First-principles data

formula & system & method & remark & result \\
\hline
otherwise hydrogen-covered Si$_{0.5}$Ge$_{0.5}$(001)-(2×1) surface, epitaxially strained to the Si lattice parameter (−2.0%) & reaction SiH2Cl2(g) → SiH2Cl* + Cl* (dissociative adsorption; SiH2Cl goes to the Ge atom and Cl to the Si atom) at the two atoms of one dimer (bare Si and bare Ge), surface cell area 2.36 nm² & HSE06-D3(BJ)//r²SCAN+rVV10 with a ωB97M-V cluster correction & not checked against measurements; one random arrangement of the alloy & adsorption energy before reaction (negative if bound) -0.53 eV; ΔE$_{rxn}$ from the separated reactants to the product -2.21 eV \\
amorphous SiO2 with 4.1 OH per nm² & reaction O-H* + SiH3Me → O-SiH2Me* + H2 (first ligand exchange), 1.45 nm² cell & HSE06-D3(BJ)//r²SCAN+rVV10 & not checked against measurements; one patch of a glass that a learned potential made & reactant adsorption energy (negative if bound) -0.59 eV; reaction energy with reactants and products at infinite separation -1.05 eV; energy of reaction ΔE$_{r}$ at the most favourable site studied (reactants and products both separated) -1.17 eV; relative energy of the adsorbed product state before desorption (separated reactants = 0) -1.12 eV; ΔE for desorption of the volatile product 0.06 eV \\
Si(111) with one H on each top Si atom & etch step H2O2(g) → H2O (near the surface, with no covalent bond to it) + O (on its neighbour Si and the site's own Si), with the surface's Si-Si (the named bond) parted (the first reaction of H2O2 near the Si-Si back bond of (*Si)3SiF), surface unit cell of 1.15 nm² & HSE06-D3(BJ)//r²SCAN+rVV10 & not checked against measurements & adsorption energy before reaction (negative if bound) -0.24 eV; ΔE from the separated reactants to the product -4.74 eV \\
hydroxylated m-HfO$_{2}$(-111) (2.3 terminal OH nm⁻², 2.3 bridging OH nm⁻²) & reaction O-H* + Ru(EtCp)2 → O-Ru(EtCp)* + EtCpH (first ligand exchange), surface cell area 1.31 nm² & ωB97M-V//r²SCAN+rVV10 & not checked against measurements; the reference surface relaxed to a lower form & adsorption energy before reaction (negative if bound) -1.13 eV; energy of the separated products relative to the separated reactants 2.08 eV; energy of reaction from isolated reactants to isolated products, at the best site identified 0.68 eV; energy change from separated reactants to products still adsorbed on the surface 0.74 eV; energy cost of desorbing the gaseous product from the surface 1.34 eV \\
clean (10-10) facet of GaN & etch step *NH + HF(g) → F (on 1 Ga) + *NH-H (HF splitting its H-F bond; once the site has reacted with 1 HF), 0.99 nm² supercell & rev-vdW-DF2//r²SCAN+rVV10 & not checked against measurements & reactant adsorption energy (negative if bound) -1.09 eV; reaction energy ΔE$_{r}$ (product relative to isolated reactants) -1.23 eV \\
(2×1)-reconstructed Ge(100) surface with each dimer atom capped by a single H & etch step (*Ge)2(*GeH)GeH + HCl(g) → (*Ge)(*GeH)GeHCl + *GeH (HCl breaking the Ge-Ge back bond), 1.28 nm² supercell & HSE06-D3(BJ)//r²SCAN+rVV10 & not checked against measurements & reactant adsorption energy (negative if bound) -0.25 eV; reaction energy ΔE$_{r}$ (product relative to isolated reactants) 0.17 eV \\
β-Si$_{3}$N$_{4}$ (0001) surface with NH$_{2}$ and NH densities of 6.0 and 6.0 nm⁻², respectively & reaction N-H* + Si2H6 → N-SiH3* + SiH4 (first ligand exchange), surface cell area 1.50 nm² & RPBE//r²SCAN+rVV10 & not checked against measurements & adsorption energy before reaction (negative if bound) 0.45 eV; energy of the separated products relative to the separated reactants -0.28 eV; energy change from separated reactants to products still adsorbed on the surface -0.03 eV; energy cost of desorbing the gaseous product from the surface -0.25 eV \\
fluorinated α-Al2O3(0001), with 15.3 F per nm² & ligand transfer F* + Hacac → acac* + HF, which hands acac to a top Al atom (originally bonded to 3 O and 3 F), 1.37 nm² cell & r²SCAN+rVV10 & not checked against measurements & adsorption energy before reaction (negative if bound) -0.48 eV; net reaction energy including product desorption, relative to the separated reactants, for the lowest-energy surface form found 1.63 eV \\
β-ZrF4(-111) & ligand transfer F* + Si(CH3)4 → CH3* + SiF(CH3)3, which hands CH3 to a top Zr atom (originally bonded to 6 F), 1.80 nm² cell & ωB97M-V//r²SCAN+rVV10 & not checked against measurements & adsorption energy before reaction (negative if bound) -0.50 eV; ΔE (separated reactants → separated products) 0.80 eV; reaction energy with products still adsorbed, relative to the separated reactants -0.07 eV; desorption energy of the gaseous reaction product 0.87 eV \\
HfF4(100) & ligand transfer F* + SiCl2(CH3)2 → Cl* + SiFCl(CH3)2, which hands Cl to a top Hf atom (originally bonded to 6 F), 1.52 nm² cell & ωB97M-V//r²SCAN+rVV10 & not checked against measurements & adsorption energy before reaction (negative if bound) -0.99 eV; ΔE (separated reactants → separated products) -0.23 eV; reaction energy with products still adsorbed, relative to the separated reactants -1.00 eV; desorption energy of the gaseous reaction product 0.77 eV \\
bare a-InGaZnO$_{4}$ & reaction H2 → H* + H* (dissociative adsorption), 1.16 nm² surface cell & r²SCAN+rVV10 & not checked against measurements; one patch of a glass that a learned potential made & reactant adsorption energy (negative if bound) -0.24 eV; reaction energy (from the separated reactants to the product, at the best site found) -1.02 eV \\
hydroxylated rutile SnO$_{2}$ (110) surface with terminal and bridging OH densities of 4.7 and 4.7 nm⁻² respectively & reaction O-H* + InCl3 → O-InCl2* + HCl (first ligand exchange), surface cell area 1.29 nm² & RPBE//r²SCAN+rVV10 & not checked against measurements; sensitive to the slab's thickness & adsorption energy before reaction (negative if bound) -0.43 eV; energy of reaction from isolated reactants to isolated products, at the best site identified 0.25 eV \\
clean InAs(110) slab & etch step HBr(g) → Br (on 1 In) + H (on 1 As) (HBr splitting its H-Br bond, starting over In and As), surface unit cell of 1.57 nm² & RPBE//r²SCAN+rVV10 & not checked against measurements & adsorption energy before reaction (negative if bound) 0.04 eV; ΔE from the separated reactants to the product -0.85 eV \\
5-coordinate surface site on α-AlF$_{3}$(01-12) & ligand transfer F* + SnCl4 → Cl* + SnFCl3, which hands Cl to a top Al atom (originally bonded to 5 F), surface unit cell of 1.92 nm² & RPBE//r²SCAN+rVV10 & not checked against measurements & adsorption energy before reaction (negative if bound) 0.19 eV \\
otherwise clean (001) surface of GaAs in the β2(2×4) structure & reaction H2(g) + Cl* → H* + HCl(g) (exchange with a surface group; the molecule's H atom bonds to the surface group's Cl atom, and the rest of the molecule stays on the surface) at a surface Ga atom at the trench's edge, H* on an As next to the site, 2.55 nm² cell & rev-vdW-DF2//r²SCAN+rVV10 & not checked against measurements & adsorption energy before reaction (negative if bound) -0.08 eV; energy of the separated products relative to the separated reactants 1.11 eV; energy change from separated reactants to products still adsorbed on the surface 0.63 eV; energy cost of desorbing the gaseous product from the surface 0.47 eV \\
bare Ge(001)-2×1 surface & reaction AsH3(g) → AsH2* + H* (dissociative adsorption; AsH2 goes to the Ge atom and H to the Sn atom) at the two atoms of one dimer (bare Ge and bare Sn), surface cell area 2.56 nm² & RPBE//r²SCAN+rVV10 & not checked against measurements & adsorption energy before reaction (negative if bound) -0.21 eV; ΔE$_{rxn}$ from the separated reactants to the product -0.63 eV \\
clean (010) facet of NiSi (space group No. 62, Pnma setting, b shortest) & etch step CH3F(g) → CH3 (on 2 Ni) + F (on 1 Si) (CH3F breaking its C-F bond), surface unit cell of 1.13 nm² & r²SCAN+rVV10 & not checked against measurements; the surface is metastable, as it has a lower form & adsorption energy before reaction (negative if bound) -0.36 eV; ΔE from the separated reactants to the product -2.25 eV \\
clean InP(001) with the (2×4) mixed-dimer reconstruction & reaction H2S(g) → SH* + H* (dissociative adsorption; SH goes to the In atom and H to the P atom) at the two atoms of one dimer (bare In and bare P), surface cell area 2.77 nm² & RPBE//r²SCAN+rVV10 & not checked against measurements & adsorption energy before reaction (negative if bound) -0.06 eV; ΔE$_{rxn}$ from the separated reactants to the product -0.77 eV \\
amorphous Ta$_{2}$O$_{5}$ slab terminated with OH at an areal density of 4.7 nm⁻² & etch step *Ta + *OH + HF(g) → *Ta-F + H2O(g) (HF turning OH into H2O), at a site with one Ta that starts bonded to O at 1.88, O at 1.93, O at 1.98, O at 2.01, O at 2.02 and O at 2.14 Å, 1.27 nm² cell & r²SCAN+rVV10 & not checked against measurements; one patch of a glass that a learned potential made; the surface is metastable, as it has a lower form & reactant adsorption energy (negative if bound) -0.92 eV; ΔE$_{rxn}$ with reactants and products at infinite separation 0.41 eV; energy of reaction for the most favourable site examined, with reactants and products at infinite separation -0.57 eV; relative energy of the adsorbed product state (separated reactants = 0) -0.91 eV \\
hydroxylated (111) surface of MgO with 13.1 bridging OH nm⁻² & reaction O-H* + SiMe3(NMe2) → O-SiMe3* + HNMe2 (first ligand exchange), surface cell area 0.91 nm² & HSE06-D3(BJ)//r²SCAN+rVV10 & not checked against measurements & adsorption energy before reaction (negative if bound) -0.76 eV \\
Si$_{0.25}$Ge$_{0.75}$(001) 2×1 surface with spectator H adatoms away from the reaction site & reaction SiHCl3(g) → SiHCl2* + Cl* (dissociative adsorption) at the two atoms of one dimer (bare Si and bare Si), surface cell area 2.51 nm² & HSE06-D3(BJ)//r²SCAN+rVV10 with a ωB97M-V cluster correction & not checked against measurements; one random arrangement of the alloy & adsorption energy before reaction (negative if bound) -0.53 eV; ΔE$_{rxn}$ from the separated reactants to the product -2.51 eV \\
otherwise H-covered 4H-SiC(0001) & reaction H2(g) + Cl* → H* + HCl(g) (exchange with a surface group; the two bonds swap partners) at a surface Si atom, a neighbouring Si bears H, 0.98 nm² cell & ωB97M-V//r²SCAN+rVV10 with a CCSD(T) cluster correction & not checked against measurements & adsorption energy before reaction (negative if bound) -0.04 eV; energy of the separated products relative to the separated reactants 0.98 eV; energy change from separated reactants to products still adsorbed on the surface 0.86 eV; energy cost of desorbing the gaseous product from the surface 0.12 eV \\
clean anatase TiO$_{2}$ (101) slab & etch step HF(g) → F (on 1 Ti) + H (on 1 O) (HF splitting its H-F bond, starting over Ti and O), surface unit cell of 1.16 nm² & RPBE//r²SCAN+rVV10 & not checked against measurements & adsorption energy before reaction (negative if bound) -0.21 eV; ΔE from the separated reactants to the product -0.68 eV \\
(100) LiF surface & ligand transfer F* + AlCl(CH3)2 → CH3* + AlFCl(CH3), which hands CH3 to a top Li atom (originally bonded to 5 F), surface unit cell of 1.18 nm² & r²SCAN+rVV10 & not checked against measurements & adsorption energy before reaction (negative if bound) -1.45 eV; ΔE (separated reactants → separated products) 1.64 eV; reaction energy with products still adsorbed, relative to the separated reactants -0.03 eV; desorption energy of the gaseous reaction product 1.67 eV \\